Simulation summary

rev-vdW-DF2 gives the band of the O-H stretch of hydrogen-bonded OH bonded to Hf and Si (one mode per cell) at the reacting site before the step O-HfCl3* + Me2NNH2 → O-HfCl2(NHNMe2)* + HCl (earlier: HfCl4 binds at O-H and loses Cl as HCl) on α-cristobalite SiO2(101) with 4.9 single silanols per nm² (1.6 nm² cell) a d_avg of the bonds involved in the stretching mode of 0.990 Å.
r²SCAN predicts that a H interstitial defect complexed with a H interstitial defect in α-calcium fluoride (charge 0, D3d symmetry, local vibrational mode: the 2nd highest of 3, mainly a rattling of the whole H2 molecule, 2-fold degenerate) has a Δω_harm (H → D at both defect H atoms) of -197.1 cm⁻¹ and a harmonic H/D frequency ratio with both H atoms of the defect replaced by D of 1.376.
r²SCAN gives an In atom (bonded to 5 O at 2.04 to 2.27 Å) in amorphous In-Ga oxide (In:Ga = 1:1) (defect-free, quenched sample 5) (remark: such values missed their lab check, which had only other elements; a learned potential made the glass; the sign means little, as η is near 1) a ¹¹⁵In quadrupole coupling C_Q (eQV_zz/h) of -100 MHz and an EFG tensor asymmetry of 0.99.
r²SCAN predicts that an In atom (neighbours O at 2.06, 2.09, 2.18, 2.20 and 2.23 Å; nearest metal Zn at 2.95 Å; 6.76 Å from the defect) at an O vacancy with one H 3.1 Å away (charge 0; as H on metal; the missing O was bonded to 1 In, 1 Ga and 1 Zn; the metals nearest to the vacant site are In at 1.7 Å, Zn at 2.2 Å, Zn at 3.2 Å, In at 3.4 Å and Ga at 3.4 Å) in low-density amorphous InGaZnO₄ (4.75 g/cm³) (remark: a learned potential made the glass; this form is never the stable one in HSE06) has an integrated s spin density within the atom's PAW sphere of 0.001 electrons, a p component of the local spin magnetization in the PAW sphere of 0.000 electrons and a d spin density integrated over the atom's PAW sphere of 0.000 electrons.
RPBE//r²SCAN+rVV10 gives the etch step (*C)2(*CH)CH + NF2(g) → (*C)2(*CH)C• + NHF2(g) (NF2• taking H) on diamond(100)-(2×1), with one H on each dimer atom (1.01 nm² slab model) (remark: r2SCAN+rVV10 missed its lab check on barriers; semilocal DFT tends to lower or remove radicals' barriers; the product is barely a minimum) a backward barrier from the surface-bound products of 0.02 eV.
r²SCAN gives an O atom (neighbours Zn at 2.04 Å (which has 4 O), In at 2.12 Å (5 O), In at 2.31 Å (5 O); 2.66 Å from the defect) at interstitial H (charge -1; as H on metal; nearest metals In at 1.9 Å, In at 2.0 Å, In at 2.2 Å, In at 3.0 Å and Zn at 3.3 Å) in amorphous indium zinc oxide with an atomic In:Zn ratio of 2:1 (remark: such values missed their lab check; a learned potential made the glass; usually not the lowest form at this charge; includes a lasting rearrangement of the glass) a ¹⁷O quadrupolar coupling constant C_Q of -3.41 MHz and an EFG tensor asymmetry of 0.79.
r²SCAN gives GeTe (germanium telluride) (space group R3m, no. 160) (polar rhombohedral phase, uniaxial tensile stress along [101̄1̄], lateral stresses relaxed) a min. Ge-Te distance at max. stress (neighbors defined at zero strain) of 2.79 Å and a maximum Ge–Te bond length at peak stress (bonds as defined in the unstrained crystal) of 3.66 Å.
HSE06 ΔSCF on r²SCAN+rVV10 geometries predicts that an F atom (bonded to 2 In of the surface; one of 2 alike) of reacted ClF3 (split into Cl (on In and P), 2 × F (on In) and F (on P)) on bare InP(110) (coverage 0.68 per nm²) (remark: not checked against measurements; other products may be lower) has a core-level F 1s binding-energy shift relative to F bonded to Cl in gaseous ClF₃, a mean over 3 such atoms of -4.25 eV.
PBE0-D3(BJ)/SMD//B3LYP-D4 gives the oxidative attack of aqueous H₂O₂, together with HF, on the Ge–Si bond of the SiGe model cluster GeH(SiH₃)(OH)-SiH₃ (multi-step oxidation pathway, 3 extra explicit waters, 1 mol L⁻¹ pre-associated etchant) (remark: this method missed its lab check) a relative Gibbs energy of the pre-reactive complex (25 °C, separated reactants as zero) of 12.9 kJ/mol, a G_rel of the 1st TS (Si–F formation with 2-fold H transfer, 25 °C, separated reactants as reference) of 64.3 kJ/mol, a G_rel (intermediate, scissile bond intact, 25 °C, zero at separated reactants) of 25.7 kJ/mol, a Gibbs energy of the second transition state relative to the separated reactants (Ge-O forms, Si-O forms, Ge-Si breaks, O-O breaks and 2 H transfers, 25 °C) of 77.9 kJ/mol and a free energy of the product complex with respect to the isolated reactants at 25 °C of -422.0 kJ/mol.
rev-vdW-DF2//r²SCAN+rVV10 gives the removal of one surface atom as SiBr(g) on H-covered 4H-SiC(0001) face (H:Si = 1:1 in the top layer) after 9.2 H per nm² are replaced by Br (A = 0.98 nm² per surface cell) (remark: not checked against measurements; a rebuilt layer, which a real surface needn't reach; an upper bound; on the hexagonally stacked one of this polytype's two terraces) a removal energy of the most easily removed site found, with surface species providing any ligands of 6.63 eV.
PBEsol predicts that (Nd + Ta)-doped rutile TiO₂ (16-f.u. cell, Ti sites substituted with 1 Nd and 1 Ta) (lowest-energy config. found, zero-stress cell, s.g. Cm, ideal-rutile axes a ≤ b, monodomain, const. strain, 0 K) (remark: the same calculation in r2SCAN+rVV10 missed its lab check; the rutile cell is partly reconstructed; the rutile cell can't hold a distortion that may lower it; the cell is polar, so this may be a frozen ferroelectric's response; undoped rutile TiO2 comes out much too soft) has a differential permittivity along b averaged over fields from −1 to +1 MV/cm of 252, a field-induced polarization at 1 MV/cm along the b axis, for the stiffer field polarity of 18.68 μC cm⁻², an ESD at 1 MV/cm along b (stiffer bias polarity) of 9.74 J/cm³, a ΔPb from 0 to 1 MV/cm (E ∥ b, softer sense) of 25.82 μC cm⁻² and an energy storage density at 1 MV/cm along b, in the softer direction of 14.93 J/cm³.
rev-vdW-DF2 predicts that an ordered monolayer of the amine C12H27N (R-NH2 → RNH2*, R = dodecyl) on bare α-Al2O3(1-102) (remark: this kind of calculation missed its lab check) has a molecular surface concentration (2.74 or 4.11, whichever has the lower energy per molecule) of 4.11 molecules/nm².
ωB97M-V without VV10//ωB97X-D3(BJ) gives gaseous MgCp(CF3) (name: (cyclopentadienyl)(trifluoromethyl)magnesium) (remark: not checked against measurements) a mean static electronic polarizability volume α′ of 13.2 Å³.
rev-vdW-DF2//r²SCAN+rVV10 predicts that the etch step (*Ge)2(*GeI)GeI + HI(g) → (*Ge)2GeI2 + *GeHI (HI breaking the Ge-Ge dimer bond) on I-terminated Ge(100)-(2×1) (one I per dimer atom) (1.28 nm² slab model) (remark: r2SCAN+rVV10 missed its lab check on barriers) has an activation energy Ea with respect to the adsorbed reactant state of 1.95 eV, a transition-state energy relative to the separated reactants of 1.72 eV, a backward barrier of 0.87 eV and a ΔE‡_overall (maximum of Ej − Ei with state j after state i) of 1.95 eV.
RPBE//rev-vdW-DF2 gives the elementary reaction Si₃H₈* → SiH₃SiHSiH₃* + H* on the Si-terminated (111) surface of C54-phase TiSi₂ at a preadsorbed F coverage of 15.4 nm⁻² (lateral cell area: 1.36 nm²) (remark: the surface itself rearranges; the layer rearranges into a lower form than its reference; an adsorbed state may be short-lived; it may split as it lands; the layer has a lower arrangement that the search missed; counts from the reactant's rearranged layer; the top may be too high, as its layer is in a higher form than the reactant's; may include a further rebuilding of the surface; the reactant is unbound in this method, so this means little) an activation barrier relative to the adsorbed reactant of 2.90 eV.
HSE06-D3(BJ)//r²SCAN+rVV10 with a ωB97M-V cluster correction predicts that the etch step (*Si)2(*SiF)SiF + Br(g) → (*Si)2SiBrF + *SiF• (Br• breaking the Si-Si dimer bond) on Si(100)-(2×1):F with one F on each dimer atom (A = 1.18 nm² per surface cell) (remark: not checked against measurements; without the halogen atom's spin-orbit coupling) has a reaction energy ΔEr from the isolated reactants to the product of -1.56 eV.